Q: What does ωB97M-V/SMD//B3LYP-D4 give for the first TS of acid hydrolysis of the Si–Ge bond of Si(GeH3)2(OH)–GeH3 (SiGe cluster model) with H3O⁺ in aqueous solution (3 further explicit waters, etchant at 1 mol/L, direct path with no adduct; at this point: Si-O forms, Si-Ge breaks and H transfer)?
A: The Si-Ge Wiberg bond order (bond to the leaving group) is 0.17, the intrinsic atomic orbital charge on the central Si is 1.04 e, the intrinsic atomic orbital charge on the leaving Ge is -0.37 e and the Si-O Wiberg bond order (forming bond) is 0.66.